Computed values

formula & system & functional & kinetic energy of GeCl along the surface normal at t = 181.24 fs [eV] & kinetic energy of GeCl along the surface normal at t = 221.42 fs [eV] & kinetic energy of GeCl along the surface normal at t = 261.61 fs [eV] \\
\hline
(111) face of germanium with one chlorine atom bonded to each outermost atom & recoil ejection of GeCl from the surface, kick along the outward normal to the group GeCl as a whole, which has 3 Ge-Ge bonds to the surface and whose Ge lies 2.16 Å below the highest atom, 1.25 nm² cell at 0 K, one trajectory after a recoil of 5.81 eV & r2SCAN molecular dynamics & 0.97 & 0.77 & 0.64 \\